When a bismuth dopant on a vanadium site (Bi_V) (site 2 of 3) in V3SnO8 (space group P2) (sublattice concentration 1/6) is calculated with r²SCAN+D3(BJ), the density of states within about 0.4 eV of the Fermi energy is 0.170 states/eV per atom, the spin polarisation in the vicinity of the Fermi level is 88.75 %, the total spin magnetic moment of the cell is 4 μB and the maximum spin magnetic moment on a single atom is 1.438 μB.
We ran GGA-PBEsol on a sulfur dopant on a carbon site (S_C) (next to 4 Si) in ordered Ge0.5Si2.5C (space group P3m1) (sublattice concentration 1/8) (remark: doubtful: the cell, or its vacuum, may be too small for this result) and found that its density of states within about 0.4 eV of the Fermi energy is 0.174 states/eV per atom.
When CuTl2PbN6O12 (space group Fmmm) is calculated with HSE06, the density of states within about 0.4 eV of the Fermi energy is 0.000 states/eV per atom and the maximum spin magnetic moment on a single atom is 0.681 μB.
We ran SCAN on a thallium dopant on a tin site (Tl_Sn) (next to 1 Ge, 1 Si and 2 Sn) in SnGe2Si4 (space group P1) (sublattice concentration 1/4) and found that its density of states within about 0.4 eV of the Fermi energy is 0.052 states/eV per atom.